At the RPBE//rev-vdW-DF2 level, the reaction Ni(EtCp)2* → Ni(cyclo[C(CHCH3)CHCHCHCH])(EtCp)* + H* on Ni/Si-terminated NiSi(111) precovered with 3.9 I per nm² (1.54 nm² surface supercell) (remark: the layer rearranges into a higher form than its reference, and a lower one may exist; the reactant is unbound in this method, so this means little) shows an E<sub>a</sub> from the adsorbed reactant of 0.88 eV.
According to optB88-vdW//rev-vdW-DF2, the decomposition of SiFN(CH<sub>3</sub>)<sub>2</sub>* into SiN(CH<sub>3</sub>)<sub>2</sub>* and F* over Si/Ti-terminated TiSi<sub>2</sub>(131) in the C54 phase (lattice constants ordered a < b < c) (remark: the same calculation in rev-vdW-DF2 missed its lab check) has an E<sub>a</sub> from the adsorbed reactant of 0.11 eV.
At the r²SCAN+rVV10//rev-vdW-DF2 level, the reaction HCHO* → CH2* + O* on Ir(111) precovered with 1.9 hfac per nm² (1.61 nm² cell, hfac: hexafluoroacetylacetonate) (remark: the same calculation in rev-vdW-DF2 missed its lab check on clean surfaces' barriers) shows an E<sub>a</sub> from the adsorbed reactant of 1.21 eV and an E<sub>a</sub>,rev (from separately adsorbed products) of 1.29 eV.
According to optB88-vdW//rev-vdW-DF2, the reaction cyclo[C(CH2CH3)(Si)CHCHCHCH]* → (EtCp)* + Si* on Co/Si-terminated CoSi2(110) (remark: the same calculation in rev-vdW-DF2 missed its lab check) has an E<sub>a</sub> from the adsorbed reactant of 0.62 eV.